Computed values

r2SCAN, with the LDA for the positron predicts that B2 AlRh in Pm-3m has a defect-free positron lifetime τ_bulk of 104 ps.
two-component LDA predicts that rhombohedral CoLaO3 has a defect-free positron lifetime τ_bulk of 115 ps.
two-component LDA gives delafossite CoO2Pd in R-3m (vacancy: Pd) a defect-free positron lifetime τ_bulk of 119 ps and a normalized positron density integrated over a sphere of radius 2 Å centered on the Pd vacancy of 72 %.